First-principles data

[r2SCAN on r2SCAN+rVV10 geometries] clean (111) surface of copper, surface Cu atom (bonded to 9 Cu, and to Hf of the adsorbate; level with the adsorbate-free surface's top heavy atom; one of 2 alike) beside intact adsorbed Hf(OtBu)4, areal coverage of 0.67 per square nanometer: Bader atomic charge q(Cu) in the electronic ground state = -0.20 e, Bader atomic charge q(Cu) in the core-hole final state, hole charge counted = 0.27 e